DFT results

- aluminum oxide Al<sub>2</sub>O<sub>3</sub>, O primary knock-on atom (PKA), corundum, PKA CN = 4 (Al), N = 190 atoms, T = 0 K, impulse ~3° off [10-10] and 39° off a PKA→ligand vector, impact parameter b = 0.2 Å for the O atom 2.9 Å ahead, one MD run with E<sub>PKA</sub> = 56.3 eV: RPBE on r²SCAN geometries (remark: not checked against measurements) total formation energy of the relaxed residual defects 10.92 eV
- first transition state in the aqueous cleavage of the Si-N bond of Si(NHSiH3)2(NH2)-NHSiH3 (a cluster model of silicon nitride) by water, 3 further explicit waters, in pure water, associative path; at this point: Si-O forms: B3LYP-D4/C-PCM silicon–nitrogen separation along the bond to the leaving group 1.708 angstrom, magnitude of the imaginary frequency ν‡ 138 cm⁻¹, bond-forming Si–O distance 2.495 angstrom, ∠(incoming group···central atom–leaving group) 79 °
- hydroxylated monoclinic HfO<sub>2</sub>(-111) surface (2.3 terminal OH/nm², 2.3 bridging OH/nm²), F atom (bonded to Mo; F-Mo 1.86 Å) of intact adsorbed MoF6, areal coverage of 0.76 per square nanometer: PBEsol ΔSCF on r²SCAN+rVV10 geometries (remark: not checked against measurements; partly dissociated, with a bond stretched by over 18%) ΔBE(F 1s) vs. F bonded to Mo in MoF<sub>6</sub>(g) -3.41 eV
- wurtzite GaN with silicon substituted on 18.8% of cation sites and a compensating cation-vacancy concentration of 6.25% of cation sites, σ = 0, single SQS configuration, Ga<sub>36</sub>Si<sub>9</sub>N<sub>48</sub>: DFT (LDA) (remark: not checked against measurements) longitudinal wave velocity along the c axis at constant electric displacement 8.26 km/s
- amorphous SiO2 with 4.1 OH per nm², reaction O-H* + O-AlMe2* → (O)2AlMe* + CH4 (later ligand exchange; following O-H* + AlMe3 → O-AlMe2* + CH4; the grafted Al is bonded to one O and one OH of the surface), 1.45 nm² cell: transition-state theory on RPBE//r²SCAN+rVV10 (remark: r2SCAN+rVV10 missed its lab check on barriers; a higher saddle may lie on the way; one patch of a glass that a learned potential made) log10 k (k in s⁻¹) at 100 °C 4.9, log10 k (k in s⁻¹) at 200 °C 6.5, log10 k (k in s⁻¹) at 300 °C 7.5, log10 k (k in s⁻¹) at 400 °C 8.2
- Co(CO)<sub>3</sub>(NO)* on CoSi<sub>2</sub>(111) (Si-terminated) with 2.7 Co per nm² pre-adsorbed, in-plane cell area 1.12 nm²: r²SCAN+rVV10//rev-vdW-DF2 (remark: the same calculation in rev-vdW-DF2 missed its lab check on clean surfaces; an adsorbed state may be short-lived; it may split as it lands) binding energy to the surface (negative if bound) -1.77 eV
- 3C-SiC (space group F-43m), silicon-site molybdenum, neutral defect with 2 unpaired electrons, concentration 1 × 10²⁰ cm⁻³: HSE06 (partly with r²SCAN force constants) + T-matrix and Boltzmann transport (remark: the same calculation in r2SCAN missed its lab check; leaves out scattering by the defect's spin or reorientation; may not be converged in the phonon mesh; from a small supercell, whose images affect the defect strongly) relative reduction in κ<sub>ph</sub> (300 K) 59 %, excess thermal resistivity at room temperature 2.6 m K/kW
- adsorbate-free W(110), W atom (in F5W; bonded to 5 F, and to 2 W of the surface) of the adsorbed product of the step WF6 → WF5* + F*, areal coverage of 0.88 per square nanometer: r²SCAN on r²SCAN+rVV10 geometries (remark: the product may have lower forms) ground-state Bader charge of W 1.99 e, Bader charge on W in the core-hole state, including the charge of the hole 1.58 e, adsorbate Bader electron gain in the core-hole state (overstates charge transfer) 1.38
- conversion of adsorbed CH<sub>3</sub>NC and adsorbed oxygen into adsorbed CH<sub>2</sub>NC and adsorbed OH on Mo(111): optB88-vdW//rev-vdW-DF2 (remark: the same calculation in rev-vdW-DF2 missed its lab check) activation barrier from reactants adsorbed at infinite separation 1.37 eV
- otherwise H-passivated Si(001)-(2×1) surface, band of the symmetric Ge-H stretch of GeH3 bonded to Si (one mode per cell) at the reacting site after the step Ge2H6(g) → GeH3* + GeH3* (at neighbouring atoms of two dimers in one row (bare Si and bare Ge)), in-plane cell area of 2.4 nm²: DFT (PBEsol) (remark: the product may have lower forms) harmonic wavenumber 2055 cm⁻¹
- β-Si<sub>3</sub>N<sub>4</sub>, silicon-site phosphorus, charge state +1, Cs symmetry: DFT (r2SCAN) mean P–N distance (defect P to 4 N neighbours) 1.660 angstrom, total spin magnetic moment 0 μB
- a free-standing (100) film of 8 cation layers cut from tetragonal (P42/nmc) Hf0.5Zr0.5O2, indexed on a 3.6 × 3.6 × 5.2 Å cell, Hf and Zr in alternate planes, at +3% biaxial strain, bare: HSE06 on r²SCAN+rVV10 geometries (remark: not checked against measurements; it may have no barrier to the lower form; only metastable; the k-mesh can miss a band edge) average ionization potential of the two surfaces 7.23 eV, EA (average of both surfaces) 1.99 eV, calculated band gap (counting any surface states) 5.24 eV
- gas-phase dissociative electron attachment e⁻ + Mg(thd) → Mg + thd⁻, thd: 2,2,6,6-tetramethyl-3,5-heptanedionato: PBE0-D3(BJ)//ωB97X-D3(BJ) (remark: not checked against measurements) thermodynamic energy threshold E<sub>thr</sub> at 0 K 0.66 eV
- adsorbate-free Cu(111), C atom (in CH3; bonded to 3 H, and to 3 Cu of the surface) of the adsorbed product of the step SiMe3* → SiMe2* + Me* (earlier: SiMe3(NMe2) dissociates at its bond to NMe2), areal coverage of 1.14 per square nanometer: RPBE ΔSCF on r²SCAN+rVV10 geometries (remark: not checked against measurements; the product may have lower forms) C 1s BE shift from C attached to 3 H and one Si in TMSDMA vapor, after addition of the adsorbate-free substrate's work function -1.26 eV
- an isolated pair of neutral Lu and Tl atoms, lowest electronic state found, head-on collision, by centre-of-mass energy: scalar-relativistic r²SCAN (remark: not checked against measurements) distance of closest approach r<sub>0</sub> at E = 300 eV 1.013 angstrom, distance of closest approach r<sub>0</sub> at E = 1000 eV 0.773 angstrom, distance of closest approach r<sub>0</sub> at E = 3000 eV 0.585 angstrom
- gaseous ZrF3(PMe3), name: trifluoro(trimethylphosphine)zirconium: ωB97M-V//ωB97X-D3(BJ) (remark: not checked against measurements) adiabatic ionisation potential (AIP) 5.50 eV
- bare Cu(111) surface relative to amorphous SiO<sub>2</sub> with 4.1 OH nm⁻², initial uptake of HfCl4 after the inhibitor diethyl sulfide (100 Pa; a full layer wherever it stays), gas-phase precursor at a pressure of 10 Pa: transition-state theory on rev-vdW-DF2//r²SCAN+rVV10 (no better than guessing on published processes) (remark: this method missed its lab check on sticking probabilities; first steps on ideal surfaces, not a film's selectivity; one patch of a glass that a learned potential made; the limits are for a further step that takes 1 s or no time; the slab has a lower form; this approach missed its lab check on selectivity; uptake on Cu(111) is rough) lower bound on the orders of magnitude by which uptake is faster on Cu(111) than on SiO<sub>2</sub> at 150 °C -8.7, lower bound on the orders of magnitude by which uptake is faster on Cu(111) than on SiO<sub>2</sub> at 250 °C -9.8, lower bound on the orders of magnitude by which uptake is faster on Cu(111) than on SiO<sub>2</sub> at 350 °C -10.1, log10(uptake rate on Cu(111) / uptake rate on SiO<sub>2</sub>) at 150 °C, upper limit 0.1, log10(uptake rate on Cu(111) / uptake rate on SiO<sub>2</sub>) at 250 °C, upper limit 0.4, log10(uptake rate on Cu(111) / uptake rate on SiO<sub>2</sub>) at 350 °C, upper limit 0.9
- one Sb atom on free-standing monolayer h-BN with a single N vacancy, where it lands from above, in a periodic sheet of 71 atoms: HSE06+rVV10 on r²SCAN+rVV10 geometries HOMO energy relative to the vacuum level on the atom's side -6.20 eV, LUMO energy relative to the vacuum level on the atom's side -1.85 eV
- amorphous InGaZnO4 of low density (4.75 g/cm³), O atom (bonded to 4 Zn; 2.70 Å from the defect) at an O vacancy holding one H (charge +1; as H on metal; the missing O was bonded to 2 In and 1 Zn; nearest metals In at 2.1 Å, Zn at 2.5 Å, In at 2.6 Å, Zn at 2.9 Å and Zn at 3.7 Å): DFT (r2SCAN) (remark: not checked against measurements; a learned potential made the glass; without the cell's charged background, about 0.2 eV higher per unit of positive charge; with the core hole its sign may differ) O 1s XPS binding energy shift (initial-state approximation) referenced to the mean of all O sites in the defect-free film 0.53 eV, initial-state chemical shift of the O 1s XPS binding energy from the same atom's defect-free value 0.63 eV
- cleavage of the Ge–Si bond by aqueous HF<sub>2</sub>⁻ in the Ge(SiH<sub>3</sub>)(OH)<sub>2</sub>-SiH<sub>3</sub> cluster model of SiGe, explicit solvation by 2 further H2O, 1 mol dm⁻³ etchant, by an associative mechanism: ωB97M-V/SMD//B3LYP-D4 (remark: this method missed its lab check) relative Gibbs energy of the pre-reactive complex (25 °C, separated reactants as zero) 16.8 kJ/mol, Gibbs activation energy ΔG‡ of TS1 measured from the separate reactants (3 H transfers with formation of the Ge-F bond, 25 °C) 61.5 kJ/mol, G(adduct intermediate) − G(separated reactants) at 25 °C 35.8 kJ/mol, free energy of the second transition state (Ge–Si bond breaking and 2 hydrogen transfers) with respect to the isolated reactants at 25 °C 132.0 kJ/mol, product-complex free energy at 25 °C, referenced to the free reactants -35.2 kJ/mol
- splitting of surface-bound SiH<sub>3</sub>OC(CH<sub>3</sub>)(CHC(CH<sub>3</sub>)(O)) into surface-bound acac and SiH<sub>3</sub> fragments on the RhSi(011) slab terminated by silicon (structure type MnP, cell edges b < a < c), acac: acetylacetonate: harmonic transition-state theory on RPBE//rev-vdW-DF2 (remark: a lower, chelated state may have been missed; DFT didn't follow the whole path) log10(k<sub>f</sub>/s⁻¹) at 200 °C 4.7, log10(k<sub>f</sub>/s⁻¹) at 300 °C 6.3, log10(k<sub>f</sub>/s⁻¹) at 400 °C 7.4
- monoclinic Ga<sub>2</sub>O<sub>3</sub>, oxygen-site nitrogen neighboring a vacancy on the gallium sublattice, charge -1, spin 1/2, on the Ga site with 4 O at a mean 1.84 Å and the O site with 3 Ga at a mean 1.87 Å, about C1 symmetry, nucleus: Ga with 3 O at 1.83 to 1.88 Å and 1 N at 1.93 Å, 1.93 Å from the atom with the most spin: PBEsol on HSE06 geometries (remark: this charge is never the stable one) C<sub>Q</sub>(⁶⁹Ga) 35.5 MHz, Voronoi spin population of the atom 0.009 electrons
- amorphous 5:1:3 indium-gallium-zinc oxide, O atom (bonded to 1 In, 1 Ga and 2 Zn; 2.97 Å from the defect) at an O vacancy (charge +2; the missing O was bonded to 1 Ga and 2 Zn; nearest metals Zn at 2.4 Å, Ga at 2.5 Å, Zn at 2.7 Å, Zn at 3.0 Å and Zn at 3.4 Å): HSE06 on r²SCAN geometries (remark: such values missed their lab check; a learned potential made the glass; includes a lasting rearrangement of the glass) ¹⁷O QCC (C_Q) -1.94 MHz
- gaseous AsCl2(SMe): PBE0-D3(BJ) electric dipole moment 1.32 D, HOMO level -7.55 eV, calculated HOMO/LUMO gap, ΔE<sub>H</sub>-L 5.67 eV, zero-point vibrational energy 110.2 kJ/mol, standard molar entropy S°_m(298 K) 377 J/(mol K), strongest IR band position (harmonic) 372 cm⁻¹
- SiH2SiH2 adsorbed on Co/Si-terminated CoSi(100): rev-vdW-DF2 q<sub>ads</sub> (Bader) 0.19 e, ΔWF on adsorption, 1.17 nm² per adsorbate -0.12 eV, highest unscaled harmonic adsorbate frequency ω<sub>max</sub> 2093 cm⁻¹
- Ag (space group Fm-3m), atomic chlorine adsorbed on the (111) surface, surface: vicinal (557) (no reconstruction), step: type A (close-packed, square microfacet), terrace width: 14.1 Å, coverage: 1 Cl per 8.6 Å of step, site: terrace-center fcc, coordination: 3 terrace Ag: DFT (PBEsol) vertical distance above the unrelaxed terrace plane 1.94 angstrom, minimum Cl-Ag distance 2.59 angstrom
- C at the coincidence interface of Ru(0001) with N-terminated WC-type TaN(0001), substituting on the most compressed Ru site, one solute atom per 1.01 nm², matched at 16:13 surface cells, rotated by 13.9°, TaN strained by 2.2% and 2.2%: DFT (r2SCAN) (remark: not checked against measurements; an idealized interface, with no sites tried inside the TaN) ΔE<sub>seg</sub> from a bulk Ru interstitial site (negative = attractive) 0.26 eV
- an adlayer of NO on Si-terminated IrSi(011) (axes b < a < c), 1.57 nm² cell: r²SCAN+rVV10//rev-vdW-DF2 (remark: not checked against measurements; the surface itself rearranges; lies above a mixture of thinner and denser layers in rev-vdW-DF2; may be too high, as it was run without spin) mean adsorption energy per adsorbate at 8.9 per nm² (negative values mean binding) -1.40 eV, mean adsorption energy per adsorbate at 9.5 per nm² (negative values mean binding) -1.32 eV
- P42/mnm phase of SnO<sub>2</sub> containing 1.1×10²¹ tungsten atoms per cm³ in place of 4.17% of its tin atoms, neutral dopants arranged periodically, fixed undoped r2SCAN cell, without spin-orbit interaction: LAK on r²SCAN geometries (remark: not checked against measurements; dopant states pin the Fermi level, so the carrier count is an estimate) mean energy of the lowest majority-spin W d level in the conduction band (above the valence band edge) 3.19 eV, bottom of the lowest majority-spin W d level in the conduction band (above the valence band edge) 3.14 eV, top of the lowest majority-spin W d level in the conduction band (above the valence band edge) 3.23 eV, occupancy of the lowest majority-spin W d resonance in the conduction band 29 %, share on W of the lowest majority-spin W d level in the conduction band 69 %
- additional strontium atom in the amorphous Al<sub>2</sub>O<sub>3</sub> matrix, ground-state site in each structural model, averaged over models: r²SCAN+rVV10 on r²SCAN geometries (remark: not checked against measurements; a learned potential made the glass; charge or spin leaves the guest in some cells; a charge between them is left out, as it didn't stay on the guest) E(2+/0) - E<sub>VBM</sub> 3.79 eV
- Ga DB (As_2O back-bonded) near Al<sub>2</sub>O<sub>3</sub>/GaAs(001) with Ga termination, 0.8 Å into the GaAs from interface 1, the upper cation-terminated (001) face of GaAs against Al2O3, total charge 0, reaction: Ga-H + H′2 → Ga-H′ + HH′: r²SCAN+rVV10 (remark: one path at one site in one model; the start was held apart, and is no minimum; not checked against measurements) energy of the initial state with respect to a lone neutral passivated site and a free H<sub>2</sub> molecule 1.57 eV
- amorphous oxide of Ga and Zn in the atomic ratio 1:5, O atom (bonded to 1 Ga and 2 Zn; 3.39 Å from the defect) at an O vacancy (charge 0; the missing O was bonded to 2 Ga and 1 Zn; nearest metals Ga at 1.4 Å, Ga at 1.6 Å, Zn at 1.7 Å, Zn at 3.3 Å and Zn at 3.4 Å): DFT (r2SCAN) (remark: not checked against measurements; a learned potential made the glass; with the core hole its sign may differ) O 1s XPS binding energy shift (initial-state approximation) referenced to the mean of all O sites in the defect-free film -0.49 eV, initial-state chemical shift of the O 1s XPS binding energy from the same atom's defect-free value 0.00 eV